First-principles data

1. KLiMgTe2 (space group I-4m2): GGA-PBEsol electron effective mass 0.20 m_e
2. InGa5AlSb7 (space group No. 160): HSE electron effective mass 0.04 m_e
3. LiCu3SSe (space group No. 156): MS0 electron effective mass 0.24 m_e
4. Mg5S2Se3 (space group No. 44): SOGGA electron effective mass 0.21 m_e
5. In3Ga2AlP6 (space group No. 115): r²SCAN electron effective mass 0.14 m_e
6. NaKS (space group No. 129): GGA-PBEsol electron effective mass 0.29 m_e
7. K4AgCl5 (space group R-3m): PBEsol+D3 electron effective mass 0.58 m_e
8. Ca2ZrTiO6 (space group C2/m): DFT-LDA electron effective mass 0.79 m_e
9. NaLi2Tl2Br5 (space group No. 8): r²SCAN electron effective mass 0.66 m_e
10. Ga2Al2PSbAs2 (space group No. 42): GGA-PBEsol electron effective mass 0.13 m_e
11. CuAl4InO8 (space group No. 160): DFT-LDA electron effective mass 0.38 m_e
12. SrLiN (space group No. 107): WC electron effective mass 0.22 m_e